{"compound": "cubic Co₃NiSi₈", "space_group": "Pm-3m", "system": "zirconium dissolved at low concentration", "method": "r²SCAN", "remark": "it replaces Si", "E_sol at the solubility limit [eV]": 2.53, "solute relaxation volume [Å³ per solute atom]": 13.2, "maximum binding energy between the solute and a neighbouring vacancy [eV]": 1.03}
{"compound": "tetragonal Li₄NpO₅(001)", "space_group": "I4/m", "system": "Li₄NpO₅-terminated, with Li₄NpO₅ beneath, from the bulk band edges", "method": "HSE06", "conduction band minimum below the vacuum level [eV]": 1.84}